Computed values

crystal & space group & system & functional & remark & result \\
\hline
TiTaO4 & I-4m2 & - & DFT-PBE & doubtful & density of electronic states g(E) within roughly 0.4 eV on either side of the Fermi level 0.508 states/eV per atom; electron spin polarization in an energy window around E$_F$ 75.37 % \\
monoclinic Ti$_6$C$_5$N & C2/m, no. 12 & - & DFT-r2SCAN & - & density of electronic states g(E) within roughly 0.4 eV on either side of the Fermi level 0.176 states/eV per atom \\
tetragonal LaIrSi$_3$ & I4mm, no. 107 & neutral vacant La site, 25-atom supercell & DFT-PBEsol & - & density of electronic states g(E) within roughly 0.4 eV on either side of the Fermi level 0.330 states/eV per atom \\
rhombohedral CSi$_3$ & R-3m, no. 166 & C-site N, 1-in-8 replacement & vdW-DF-cx & doubtful & density of electronic states g(E) within roughly 0.4 eV on either side of the Fermi level 0.196 states/eV per atom \\